According to B2GP-PLYP-D3(BJ)//ωB97X-D3(BJ), the gas-phase electron-impact dissociative ionization WCl4(NH2) + e⁻ → Cl⁺ + WCl3(NH2) + 2e⁻ (remark: not checked against measurements) has a thermochemical threshold at 0 K of 16.36 eV.
At the scalar-relativistic MP2 level, the beryllium–iron neutral-atom pair in isolation (most stable electronic state found, E = 0 for the dissociated atoms) (remark: not checked against measurements; less sure, as one determinant describes the pair poorly) shows a pair potential V(r) at r = 1.4 Å of 1.973 eV.
According to RPBE//r2SCAN+rVV10, the etch reaction Ir(s) + 2 HCl(g) + 2 PMe3(g) → IrCl2(PMe3)2(g) + H2(g) of Ir bulk crystal (Fm-3m) (remark: only r2SCAN+rVV10 has a lab check's verdict) has an overall reaction energy, normalized per atom removed of -0.72 eV.
At the DD-PBE0 on HSE06 geometries level, W on In's site next to a vacancy of In in InGaZnO4 (P2/m) (Ga and Zn ordered in rows, charge +1, spin 1/2, on the In site with 6 O at a mean 2.19 Å and the In site with 6 O at a mean 2.19 Å, about C1 symmetry, nucleus: In with 6 O at 2.14 to 2.22 Å, 5.06 Å from the atom with the most spin) (remark: the isotropic part lacks core polarization) shows an A_iso(¹¹⁵In) of -5.34 MHz and a ¹¹⁵In anisotropic HF coupling A_aniso (A∥ = A_iso + 2A_aniso) of 0.28 MHz.
According to HSE06 on r2SCAN geometries, an O atom (bonded to 3 In and 1 Zn; 2.94 Å from the defect) at an O vacancy holding one H (charge +1; as H on metal; the missing O was bonded to 2 In, 1 Ga and 1 Zn; nearest metals Zn at 2.0 Å, In at 2.1 Å, Ga at 2.3 Å, In at 2.5 Å and Zn at 3.2 Å) in amorphous InGaZnO_x (In/Ga/Zn molar ratio 3/1/2) (remark: such values missed their lab check; a learned potential made the glass; the sign means little, as η is near 1) has a ¹⁷O C_Q of -2.01 MHz.
At the r2SCAN+rVV10 level, magnesium- and titanium-codoped wurtzite AlN, with 16.7% and 16.7% of cation sites occupied, respectively ((0001) film, in-plane biaxial strain -2%, a single quasi-random Al32Mg8Ti8N48 configuration) shows a mass density of 3.402 g/cm3, an effective polar phonon frequency perpendicular to c of 650 1/cm and an effective frequency of polar phonons polarized along c of 583 1/cm.
At the PBEsol level, migration of the In interstitial in cuprite (dicopper oxide) (path: the lowest for long-range travel, charge +1) (remark: a rival form or path lies close; not checked against measurements) shows a lowest principal value of the migration dipole tensor, P_saddle − ⟨P_ground⟩ with the ground state averaged over its orientations (positive when it dilates the lattice) of -10.1 eV, a second-largest eigenvalue of the migration dipole tensor P_sad − ⟨Pgs⟩, ground state averaged over its orientations, positive sign for dilation of -9.8 eV and a maximum eigenvalue of the elastic dipole difference P_saddle − ⟨Pgs⟩, with ⟨ ⟩ the average over orientations (positive = expansive) of -2.6 eV.
At the rev-vdW-DF2//r2SCAN+rVV10 level, the reaction Hf(NMe2)4 → C8H23HfN4* + H* (by C-H scission; Hf(NMe2)4 = tetrakis(dimethylamido)hafnium) at a full inhibitor layer of aniline (bound by aniline → C6H6N* + ½ H2; 2.0 per nm²) on clean tungsten (110) surface (supercell area of 1.48 nm²) (remark: not checked against measurements) shows a ΔE‡ relative to the separated reactants of -0.27 eV, a change in transition-state energy due to the inhibitor (inhibited − uninhibited, most favorable site on each) of 2.77 eV and a reaction energy from the separated reactants to the adsorbed products of -1.14 eV.
At the RPBE//rev-vdW-DF2 level, H* + CoCl2* → HCl* + CoCl* on Si-terminated CoSi2(111) (remark: this method puts whole depositions too far uphill) shows a ΔE of reaction with adsorbates at infinite separation of 0.76 eV.
According to r2SCAN on r2SCAN+rVV10 geometries, a slab model of the orthorhombic Pca21 Hf0.5Zr0.5O2 (111) surface (free-standing, 5 cation layers) (P along c, Hf and Zr ordered on alternate planes, F substituted for 1 O per 45 Å² on each face, 2 F per O removed) (remark: not checked against measurements) has a ΔE_bulk of the parent phase relative to the m-phase (P21/c) of 54.6 meV per cation and a vacuum level on the side the polarization points toward minus that on the opposite side of -1.49 eV.
According to rev-vdW-DF2, As in place of one Ni atom 1.7 Å below the Ni/Si-terminated NiSi(111) surface (axes b < a < c) (remark: metastable, as the impurity lies over 1 eV lower away from the site) has a perpendicular height of arsenic measured from the outermost atoms of the clean surface of -1.03 Å, an off-site displacement of As of 0.74 Å, a d_min(As–Si) of 2.42 Å, a d_min(As–Ni) of 2.53 Å, a q_Bader(As) of -0.48 e and a maximum host-atom displacement of 0.73 Å.
At the r2SCAN+rVV10 level, trimethylgallium adsorbed on a full inhibitor layer of (dimethylamino)trimethylsilane (bound by SiMe3(NMe2) → SiC5H14N* + ½ H2; 2.0 per nm²) on clean molybdenum (110) surface (supercell area of 1.54 nm²) (remark: not checked against measurements; it binds more strongly between the inhibitors) shows an E_ads of the molecule (negative = bound) of -0.45 eV.